Simulation summary

cubic CuZn [Pm-3m], brittle cleavage parallel to the (111) crystallographic plane, cleaved between atomic layers 0.84 Å apart, one surface Zn-terminated and the other Cu-terminated / RPBE on rescaled r2SCAN geometries (remark: not checked against measurements) / rigid decohesion energy (sum over both surfaces, no relaxation): 2.56 J m-2 / maximum traction under rigid separation (estimated at the r2SCAN peak-traction opening): 14.5 GPa
InAs [F-43m], cleavage on the (100) plane, cut between atomic planes 1.53 Å apart, with In outermost on one side and As on the other / r2SCAN+rVV10 on r2SCAN geometries (remark: not checked against measurements; may depend on the slab's thickness) / rigid decohesion energy (sum over both surfaces, no relaxation): 3.24 J m-2
rhombohedral lithium tantalate [R3c], brittle cleavage parallel to the (10-11) crystallographic plane, LiNbO$_{3}$-type structure, corrugated cut with sides interlocking by 0.60 Å, O outermost on both sides / r2SCAN+rVV10 on r2SCAN geometries (remark: not checked against measurements; may depend on the slab's thickness; this cut was chosen for its relaxed work, and a flat one may break fewer bonds) / rigid decohesion energy (sum over both surfaces, no relaxation): 6.44 J m-2